First-principles data

Crystal & Case & Theory & Remark & Result \\
\hline
anatase TiO$_2$ (101) (bulk I41/amd, free-standing slab, 6 cation layers) & 2×1 supercell, non-passivated, 1 Be_Ti and 1 V_O in each 39 Å² cell, dopants placed in the interior (middle) layers & one-shot HSE06 on r2SCAN+rVV10 orbitals and geometries & not checked against measurements & solution energy (taking up wurtzite BeO and giving off rutile TiO2) 2.233 eV per Be \\
free-standing wurtzite (P6_3mc) ZnO(0001) slab with 7 cation layers & 2×2 supercell, 2 × (OH⁻ on the +P face, H⁺ on the −P face), 1 Be_Zn per 36 Å² cell in the outermost −P cation layer & one-shot HSE06 on r2SCAN+rVV10 orbitals and geometries & not checked against measurements & solution energy (taking up wurtzite BeO and giving off wurtzite ZnO) 0.364 eV per Be \\